DFT results

At the rev-vdW-DF2 level, a bilayer of α-In2Se3 (fourfold side down) on α-In2Se3 (fourfold side up) midway between AcBbA BcCaB and AcBbA CaAbC stacking (compressive normal stress of 0.5 GPa across the layers, letters run bottom to top, capital letters denote anions) (remark: not checked against measurements; a layer's own planes slip at some shifts, so it may keep its form only by symmetry; sensitive to the choice of valence shells) shows an energy (enthalpy) relative to AcBbA BcCaB stacking of 26.64 meV per unit cell and a vertical separation between the closest atomic planes of neighboring layers of 3.075 Å.